Within r2SCAN, Ga on Al's site next to Zr on Al's site in alpha-Al2O3 (space group R-3c) (charge -1) (remark: such values missed their lab check) is found to have an initial-state contribution to the O 1s XPS binding-energy shift from the pristine crystal, averaged over 3 atoms 1.9 Å from the defect centre of -1.31 eV, an initial-state contribution to the O 1s XPS binding-energy shift from the pristine crystal, averaged over 2 atoms 2.6 Å from the defect centre of -0.33 eV, an O 1s XPS binding energy shift from the pristine host (initial-state approximation, one atom 2.7 Å away from the defect center) of -0.33 eV and an initial-state contribution to the O 1s XPS binding-energy shift from the pristine crystal, averaged over 3 atoms 3.1 Å from the defect centre of -0.67 eV.

Within HSE06, interstitial H near the Si(111)/SiO2 interface (0.1 Å into the amorphous SiO2 from interface 1, bonded to 2 Si at charge +1, bonded to 1 Si at charge -1, Fermi level at the VBM of Si, against H2 molecules) (remark: one site in one model; not checked against measurements) is found to have an E_f (q = +1) of 0.35 eV, an E_f (q = 0) of 1.06 eV and an E_f (q = -1) of 1.76 eV.

Within RPBE ΔSCF on r²SCAN+rVV10 geometries, an N atom (bonded to 2 C and P; one of 3 alike) of intact adsorbed P(NMe2)3 on bare Cu(111) slab (coverage 1.14 per nm²) (remark: not checked against measurements; the hole is probably overscreened in this small cell) is found to have a core-level N 1s binding-energy shift (relative to N bonded to 2 C and P in gaseous P(NMe2)3, after adding the adsorbate-free surface's work function) of 0.14 eV.

Within ωB97M-V//ωB97X-D3(BJ), the gas-phase dissociative ionization e⁻ + TiCl3(dmae) → TiCl2(dmae) + Cl⁺ + 2 e⁻ (dmae: 2-dimethylaminoethoxo) (remark: not checked against measurements) is found to have a thermochemical threshold at 0 K of 16.28 eV.